Computed values

r2SCAN+rVV10 predicts that the band of the torsion of OH bonded to Si (mixed with the rock of CH3 bonded to C; the higher in wavenumber of 2 such; one mode per cell) at the reacting site after the step O-H* + SiMe3(NEt2) → O-SiMe2(NEt2)* + CH4 on α-cristobalite SiO$_2$(101) surface with 4.9 single silanol groups per nm² (cell area 1.6 nm²) (remark: such values missed their lab check in r2SCAN+rVV10; the product may have lower forms) has a harmonic wavenumber of 1034 cm-1.